DFT results

harmonic transition-state theory on rev-vdW-DF2 predicts that the surface reaction AlHI_ads → AlI_ads + H_ads on RhAl(110), Al/Rh termination (remark: this method missed its lab check on barriers) has a 300 °C reverse rate constant per site at unit coverages, log10(k/s⁻¹) of 11.9.